DFT results

Q: What does MACE-MPA-0 (machine-learned potential) give for Co2Pt2PdNi [C2/m] (+1% biaxial strain in the (001) plane)?
A: The strain energy is 2.711 meV atom⁻¹ and the half-trace of the in-plane stress tensor (compression negative) is 3.151 GPa.

Task: estimate the PET-OMat-S (machine-learned potential) result for rhombohedral GaScO3 [R-3, #148] (+1.5% uniaxial strain along [11-20], other dimensions held).
Answer: strain energy 2.392 meV atom⁻¹ and uniaxial stress (tension positive) 4.607 GPa

Task: estimate the PBEsol result for tetragonal ordered InTe0.5Se0.25S0.25 [I-4m2, #119] (+4.5% biaxial strain in the (001) plane, other dimensions held) (remark: doubtful).
Answer: strain energy 34.09 meV atom⁻¹

Task: estimate the Tersoff (force field) result for a two-dimensional structure of Si3C5 (+1.6% biaxial strain in its plane).
Answer: strain energy 10.76 meV atom⁻¹ and average in-plane stress σ2D (+ tensile, − compressive) 5.218 N/m